r2SCAN + T-matrix and Boltzmann transport run on diamond cubic Si, Cu_Si defect, charge -1, no free-carrier scattering, 1e20 defects/cm³ (remark: this method missed its lab check on dopants that give free carriers; rough, as its electronic state depends on the k-points; sensitive to a small gap between the defect's levels) finished: lattice thermal conductivity suppression (1 − κL/κL,0) at 300 K = 67 %, 300 K thermal resistivity rise due to defects = 13 m K/kW
HSE06 on r2SCAN+rVV10 geometries run on unsupported 4-cation-layer (101) slab cleaved from ferroelectric o-HfO₂ (Pca21), polar axis c, bare (remark: not checked against measurements; the k-mesh can miss a band edge) finished: ionization energy (IE) of the surface toward which the polarization points = 5.90 eV, ionisation energy I of the surface with negative bound charge = 7.10 eV, electron affinity (EA) on the face with positive polarisation charge = 1.72 eV, electron affinity of the negative polar surface = 2.92 eV, theoretical bandgap energy (counting any surface states) = 4.18 eV
optB88-vdW//rev-vdW-DF2 run on C₂H₅(a) → CH₃CH(a) + H(a) on the Ru(101̄5) facet (remark: the same calculation in rev-vdW-DF2 missed its lab check) finished: activation barrier relative to the adsorbed reactant = 0.43 eV
HSE06 hybrid DFT run on hexagonal GaN, Ptᵢ defect, net spin 0 μB at charge +2 and 1 μB at charge +1 finished: (+2/+1) charge transition level above the VBM = 0.74 eV, (+2/+1) charge transition level below the CBM = 2.48 eV
r2SCAN meta-GGA run on low-density amorphous InGaZnO₄ (4.75 g/cm³), In atom (bonded to 5 O; 2.54 Å from the defect) at interstitial H (charge -1; as a hydroxyl; nearest metals Ga at 2.4 Å, Zn at 2.5 Å, In at 2.5 Å, Zn at 3.0 Å and In at 3.0 Å) (remark: such values missed their lab check, which had only other elements; a learned potential made the glass; it may ionize in a larger cell; metals trap two of the electrons, and in HSE06 such forms are almost never as stable as charge +1) finished: indium-115 quadrupolar coupling C_Q = 123 MHz, asymmetry ηQ of the quadrupole coupling tensor = 0.67
HSE06 hybrid DFT run on Si₃N₄ on polar GaN surfaces, N atom (bonded to 4 Ga at 1.94 to 1.97 Å; 5.9 Å into the GaN from the interface at the N face (000-1) of GaN) in a stack (remark: one small model of the interface) finished: net charge on N from ground-state IAO population analysis = -0.85 e
r2SCAN+rVV10 run on carbon-doped oxide (SiCOH) with two CH3 for every three Si (amorphous Si₂₇C₁₈O₄₅H₅₄ model), one Xe atom, at one cell's lowest site, centred 2.93 Å from the nearest atom of the undisturbed glass, closest contact Xe to H 3.07 Å, at rest (remark: the glass is a bond-switching model) finished: xenon partial charge from Bader analysis = 0.03 e, max. atomic displ. (host atoms) = 1.83 angstrom, deformation energy of the glass = 0.04 eV
PW6B95-D3(BJ)//ωB97X-D3(BJ) run on intermediate formed en route from Rh(CH₂CHCH₂)(CO)₂ and SiH₄ to Rh(SiH₃)(CO)₂ and CH₃CHCH₂ in the gas phase, singlet, whose only reacting bonds are the old Rh-C and the new Rh-Si (remark: not checked against measurements) finished: enthalpy relative to the separated reactants at 298 K = -4.0 kJ/mol